Calculated properties

r²SCAN run on tetragonal NbRh(101) surface (space group P4/mmm), 6.8 Å thick finished: surface formation energy = 2.43 J/m2
r2SCAN+D4 run on rhombohedral CdZn₂S₂Se(112̄0) surface (space group R3m), 7.9 Å thick finished: surface formation energy = 0.42 J/m2
HSE12 run on monoclinic Ta₅Mo(100) surface (space group C2/m), 19.6 Å thick (remark: doubtful: it includes the strain energy of another functional's geometry) finished: surface formation energy = 2.65 J/m2
SevenNet-0 (machine-learned potential) run on tetragonal ScNi₂Al₂(100) surface (space group P4/nmm), 3.8 Å thick finished: surface formation energy = 1.40 J/m2
r²SCAN run on tetragonal Fr₅HF₄(001) surface (space group I4/m), 9.2 Å thick finished: surface formation energy = 0.13 J/m2
HISS run on orthorhombic TaPd₂(010) surface (space group Immm), 9.6 Å thick (remark: doubtful: it includes the strain energy of another functional's geometry) finished: surface formation energy = 2.65 J/m2
MACE-MPA-0 (machine-learned potential) run on KInSe (space group Cmcm), (001) surface, 13.0 Å film finished: surface formation energy = 0.40 J/m2
GGA-PBEsol run on rhombohedral ordered In₀.₅Al₀.₅Te(112̄0) surface (space group R3m), 4.1 Å thick finished: surface formation energy = 0.17 J/m2
r2SCAN+SOC run on monoclinic La₃PSe₂(010) surface (space group C2/m), 6.4 Å thick (remark: doubtful: it includes the strain energy of another functional's geometry) finished: surface formation energy = 1.24 J/m2
GGA-PBEsol run on hexagonal NbPtGe(112̄0) surface (space group P6̄m2), 10.8 Å thick finished: surface formation energy = 1.77 J/m2
LDA run on L10 TaIr(110) surface, 10.1 Å thick finished: surface formation energy = 3.73 J/m2
LDA run on hexagonal Be₃N₂(101̄0) surface (space group P6₃/mmc), 9.8 Å thick (remark: doubtful: it includes the strain energy of another functional's geometry) finished: surface formation energy = 2.33 J/m2
r²SCAN run on monoclinic Ge₃SiC(010) surface (space group Cm), 3.7 Å thick finished: surface formation energy = 0.78 J/m2
HSEsol run on orthorhombic NbNi₂(001) surface (space group Cmcm), 11.0 Å thick (remark: doubtful: it includes the strain energy of another functional's geometry) finished: surface formation energy = 2.33 J/m2
PBEsol+D3(BJ) run on K2NiF4-type Ca2SiO4 (space group I4/mmm), (100) surface, 3.6 Å film (remark: doubtful: it includes the strain energy of another functional's geometry) finished: surface formation energy = 1.44 J/m2
PET-OMAD-S (machine-learned potential) run on cubic YAuAgAl(110) surface (space group F4̄3m), 9.5 Å thick finished: surface formation energy = 0.96 J/m2
r²SCAN run on orthorhombic BaCaGe(100) surface (space group Pnma), 12.7 Å thick finished: surface formation energy = 0.91 J/m2
r²SCAN run on rhombohedral YZrN₂(101̄0) surface (space group R3̄m), 9.5 Å thick finished: surface formation energy = 2.63 J/m2
r2SCAN+rVV10 run on cubic V₂MoCr(110) surface (space group Fm3̄m), 6.3 Å thick finished: surface formation energy = 3.37 J/m2
PET-OMAD-S (machine-learned potential) run on La2ScAg (space group P4mm), (110) surface, 20.1 Å film finished: surface formation energy = 0.72 J/m2
GGA-PBEsol run on hexagonal IrCo₂Ni(112̄0) surface (space group P6̄m2), 3.9 Å thick finished: surface formation energy = 2.89 J/m2
GGA-PBEsol run on monoclinic Sc₈FeCu₂(110) surface (space group C2/m), 8.9 Å thick finished: surface formation energy = 1.50 J/m2
PET-MAD-S 1.6 (machine-learned potential) run on tetragonal WPd₅Cu₄(110) surface (space group P4/mmm), 5.9 Å thick finished: surface formation energy = 1.96 J/m2
rMS-RPBEl run on monoclinic BaCuSn(110) surface (space group C2/m), 8.3 Å thick (remark: doubtful: it includes the strain energy of another functional's geometry) finished: surface formation energy = 0.74 J/m2
LDA run on cubic WCr(110) surface (space group Pm3̄m), 10.6 Å thick (remark: doubtful: it includes the strain energy of another functional's geometry) finished: surface formation energy = 3.65 J/m2
MEAM (force field) run on monoclinic MnCo₄Ni₈(100) surface (space group C2/m), 7.8 Å thick finished: surface formation energy = 2.10 J/m2
HSE run on hexagonal TaRh₃(0001) surface (space group P6₃/mmc), 6.6 Å thick (remark: doubtful: it includes the strain energy of another functional's geometry) finished: surface formation energy = 2.58 J/m2
r²SCAN run on MgZrRhIn (space group F-43m), (110) surface, 9.3 Å film finished: surface formation energy = 1.48 J/m2
PET-OMat-S (machine-learned potential) run on WMo2Ru3 (space group P-6m2), (11-20) surface, 6.9 Å film finished: surface formation energy = 2.62 J/m2
optPBE-vdW run on La3NiIn3Ge2 (space group P-62m), (10-10) surface, 19.4 Å film (remark: doubtful: it includes the strain energy of another functional's geometry) finished: surface formation energy = 0.88 J/m2
HSE run on tetragonal Rb₄HfTe₄(110) surface (space group I4̄2m), 15.7 Å thick finished: surface formation energy = 0.18 J/m2
r²SCAN run on tetragonal YZrAs(100) surface (space group P4/nmm), 10.2 Å thick finished: surface formation energy = 1.45 J/m2